Q: What does r2SCAN give for TiVGaC (Pnma)?
A: The ρ is 5.95 g/cm³, the energy relative to competing phases is -8 meV atom⁻¹, the crystal binding energy relative to isolated atoms is 5.68 eV per atom and the N(E_F) is 0.35 per eV per atom.

Q: What does r2SCAN give for RuNbB (Pmma, #51)?
A: The ρ is 9.32 g/cm³, the energy relative to competing phases is 9 meV atom⁻¹, the crystal binding energy relative to isolated atoms is 6.93 eV per atom and the N(E_F) is 0.52 per eV per atom.

Q: What does r2SCAN give for Cu3LiSiTe4 (Pnma, #62)?
A: The ρ is 5.51 g/cm³ and the crystal binding energy relative to isolated atoms is 3.22 eV per atom.

Task: estimate the r2SCAN result for Pb2Pd6Fe (I4/mmm, #139).
Answer: ρ 12.08 g/cm³, energy relative to competing phases 35 meV atom⁻¹, crystal binding energy relative to isolated atoms 4.11 eV per atom and N(E_F) 0.35 per eV per atom

Q: What does r2SCAN+U give for ZnNi12O6(OH)10F4 (Cm)?
A: The ρ is 5.01 g/cm³ and the energy relative to competing phases is 21 meV atom⁻¹.

Task: estimate the r2SCAN+rVV10 result for Sc7Bi8PbTe24 (R3m, #160).
Answer: ρ 6.64 g/cm³, energy relative to competing phases 39 meV atom⁻¹, crystal binding energy relative to isolated atoms 3.58 eV per atom and N(E_F) 0.13 per eV per atom

Q: What does r2SCAN give for Os3S8 (R-3)?
A: The ρ is 7.47 g/cm³, the crystal binding energy relative to isolated atoms is 4.71 eV per atom and the N(E_F) is 0.473 per eV per atom.

Task: estimate the r2SCAN result for Ba5BiMo4O8F21 (P1).
Answer: ρ 5.11 g/cm³, energy relative to competing phases 23 meV atom⁻¹ and crystal binding energy relative to isolated atoms 5.10 eV per atom

Q: What does r2SCAN give for TcAlY7Si7O28 (P1, #1)?
A: The ρ is 4.18 g/cm³, the energy relative to competing phases is 59 meV atom⁻¹ and the crystal binding energy relative to isolated atoms is 6.74 eV per atom.

Q: What does r2SCAN give for NiTiGe (Pnma, #62)?
A: The ρ is 7.24 g/cm³, the energy relative to competing phases is 48 meV atom⁻¹, the crystal binding energy relative to isolated atoms is 5.11 eV per atom and the N(E_F) is 0.12 per eV per atom.
Experiment gives it a density of 7.11 g/cm³ (NiTiSi type, 293 K, X-ray density, X-ray diffraction).

Q: What does r2SCAN+rVV10 give for Ti2Mg5Sr2K2Sb6TeO30 (R3, #146)?
A: The ρ is 4.90 g/cm³ and the crystal binding energy relative to isolated atoms is 5.00 eV per atom.

Task: estimate the r2SCAN result for SbAs3O9 (Cc).
Answer: ρ 4.21 g/cm³ and crystal binding energy relative to isolated atoms 4.04 eV per atom

Q: What does r2SCAN give for Ti5Si2N8 (P-3m1, #164)?
A: The ρ is 4.54 g/cm³, the energy relative to competing phases is 67 meV atom⁻¹, the crystal binding energy relative to isolated atoms is 6.38 eV per atom and the N(E_F) is 0.28 per eV per atom.

Q: What does r2SCAN give for MnMg9O10 (Cmmm, #65)?
A: The ρ is 3.80 g/cm³, the energy relative to competing phases is 14 meV atom⁻¹ and the crystal binding energy relative to isolated atoms is 5.20 eV per atom.

Task: estimate the r2SCAN+rVV10 result for WB2S4 (P-6m2, #187).
Answer: ρ 4.70 g/cm³, energy relative to competing phases 37 meV atom⁻¹ and crystal binding energy relative to isolated atoms 5.39 eV per atom

Q: What does r2SCAN give for ordered BeGe0.25Si0.75N2 (P1, #1)?
A: The ρ is 3.70 g/cm³, the energy relative to competing phases is 5 meV atom⁻¹ and the crystal binding energy relative to isolated atoms is 5.70 eV per atom.